A surface Ti atom (bonded to 5 O, and to N of the adsorbate; 0.8 Å below the adsorbate-free surface's top heavy atom) beside intact adsorbed NF3 on pristine (101) facet of anatase TiO2 (surface concentration Γ = 0.86 nm⁻²) was studied in r²SCAN ΔSCF on r²SCAN+rVV10 geometries (remark: its lab check passed, but had no case like this; its calibration, in a metal, may not carry over; at best metastable, as a reacted form is lower; less sure for a transition metal in a compound), where its Ti 2p3/2 core-level binding energy (CLBE, from the surface's pre-adsorption vacuum level, aligned to one measured peak) equals 463.32 eV.